Calculated properties

Compound  Symmetry  Case  Functional  Local spin population from Voronoi analysis [electrons]
monoclinic HfO2  P21/c  F on O's site next to Si on Hf's site, charge 0, spin 1/2, on the O site with 3 Hf at a mean 2.08 Å, about C1 symmetry, nucleus: Si with 3 O at 1.68 to 1.72 Å, part of the defect and with the most spin  PBEsol on HSE06 geometries  0.549